formula & space group & case & method & remark & result \\
\hline
C & Fd$\bar{3}$m & N_C at the 90° Shockley partial, Burgers vector 1/6⟨112⟩, line along ⟨110⟩, glide plane (111), core structure: glide set, with the double-period reconstruction, one defect per 10.1 Å of line & dielectric-dependent r2SCAN hybrid on r2SCAN geometries & the same calculation in r2SCAN missed its lab check in Si & defect–dislocation binding energy at midgap E$_F$, q = 0 at the core and q = +1 in the bulk, positive for attraction 1.67 eV \\
GaSb & F$\bar{4}$3m & Zn_Ga substitutional defect at a 90° Shockley partial with Sb core, Burgers vector 1/6⟨112⟩, line along ⟨110⟩, glide plane (111), core structure: glide set, with the double-period reconstruction, one defect per 17.3 Å of line & DFT (r2SCAN) & this method missed its lab check in Si; includes the potential of a charged line, which depends on the cell & binding energy to the dislocation in charge state -1 (positive = attractive) 0.40 eV \\
GaAs & F$\bar{4}$3m & silicon replacing gallium at the arsenic core of the Lomer edge dislocation, Burgers vector 1/2⟨110⟩, line along ⟨110⟩, glide plane (001), core structure: 5/7 ring, one defect per 16.0 Å of line & DFT (r2SCAN) & this method missed its lab check in Si; the clean dislocation would itself be charged; includes the potential of a charged line, which depends on the cell; the crystal between the cell's cores is strongly sheared & binding energy to the dislocation in charge state +1 (positive = attractive) 0.23 eV \\
Ge & Fd$\bar{3}$m & Al_Ge at the 90° Shockley partial, Burgers vector 1/6⟨112⟩, line along ⟨110⟩, glide plane (111), core structure: glide set, with the single-period reconstruction, one defect per 16.1 Å of line & HSE06 on r2SCAN geometries & the same calculation in r2SCAN missed its lab check in Si; an electronic state is unsure & binding energy to the dislocation in charge state -1 (positive = attractive) 0.32 eV \\
SiC & F$\bar{4}$3m & vanadium replacing silicon at the carbon core of the Lomer edge dislocation, Burgers vector 1/2⟨110⟩, line along ⟨110⟩, glide plane (001), core structure: 5/7 ring, one defect per 12.3 Å of line & HSE06 on r2SCAN geometries & the same calculation in r2SCAN missed its lab check in Si; may be much too strong, as the cell's other dislocations add to the shear; the crystal between the cell's cores is strongly sheared & defect–dislocation binding energy at midgap E$_F$, q = 0 at the core and q = +1 in the bulk, positive for attraction 0.94 eV; binding energy to the dislocation in charge state +1 (positive = attractive) 0.49 eV; binding energy to the dislocation in charge state 0 (positive = attractive) 0.98 eV \\
Si & Fd-3m & Pd on Si's site at the 90° Shockley partial, Burgers vector 1/6⟨112⟩, line along ⟨110⟩, glide plane (111), core structure: glide set, with the single-period reconstruction, one defect per 15.4 Å of line & HSE06 on r2SCAN geometries & the same calculation in r2SCAN missed its lab check & dislocation binding energy for a Fermi level 0.1 eV above the valence band maximum, positive if attractive 1.62 eV; dislocation binding energy for a Fermi level 0.98 eV above the valence band maximum, positive if attractive 1.87 eV \\
Ta & Im$\bar{3}$m & Ta-site In impurity at the mixed dislocation (b = 1/2⟨111⟩, character angle 71°), slip vector 1/2⟨111⟩ on (110), line sense along ⟨111⟩, one defect per 8.5 Å of dislocation length & r2SCAN on PBEsol geometries & this method missed its lab check & defect–dislocation binding energy, positive for attraction 0.07 eV \\
BAs & F-43m & Si on B's site at the B core of the 30° Shockley partial, Burgers vector 1/6⟨112⟩, line along ⟨110⟩, glide plane (111), core structure: glide set, with its core atoms paired along the line, one defect per 13.5 Å of line & HSE06 on r2SCAN geometries & the same calculation in r2SCAN missed its lab check in Si; includes the potential of a charged line, which depends on the cell & dislocation binding energy for a Fermi level 0.12 eV above the valence band maximum, positive if attractive 1.01 eV; dislocation binding energy for a Fermi level 1.16 eV above the valence band maximum, positive if attractive 1.01 eV \\
Ag & Fm$\bar{3}$m & substitutional Rh (Ag site) at the 1/2⟨110⟩ dislocation of edge character, slip vector 1/2⟨110⟩ on (111), line sense along ⟨112⟩, one defect per 9.9 Å of dislocation length & r2SCAN on PBEsol geometries & this method missed its lab check & defect–dislocation binding energy, positive for attraction 0.04 eV \\
Nb & Im$\bar{3}$m & Nb-site Mn impurity at the mixed dislocation (b = 1/2⟨111⟩, character angle 71°), slip vector 1/2⟨111⟩ on (110), line sense along ⟨111⟩, one defect per 8.5 Å of dislocation length & DFT (PBEsol) & the same calculation in r2SCAN missed its lab check in other metals & defect–dislocation binding energy, positive for attraction 0.68 eV \\
InP & F$\bar{4}$3m & C_In substitutional defect at a 90° Shockley partial with P core, Burgers vector 1/6⟨112⟩, line along ⟨110⟩, glide plane (111), core structure: glide set, with the double-period reconstruction, one defect per 16.7 Å of line & dielectric-dependent r2SCAN hybrid on r2SCAN geometries & the same calculation in r2SCAN missed its lab check in Si & defect–dislocation binding energy at midgap E$_F$, q = 0 at the core and q = +1 in the bulk, positive for attraction 1.01 eV \\
AlAs & F-43m & Cu on Al's site at the As core of the 90° Shockley partial, Burgers vector 1/6⟨112⟩, line along ⟨110⟩, glide plane (111), core structure: glide set, with the double-period reconstruction, one defect per 16.1 Å of line & DFT (r2SCAN) & this method missed its lab check in Si; includes the potential of a charged line, which depends on the cell & dislocation binding energy for a Fermi level 0.78 eV above the valence band maximum, positive if attractive 1.23 eV; dislocation binding energy for a Fermi level 1.18 eV above the valence band maximum, positive if attractive 1.40 eV \\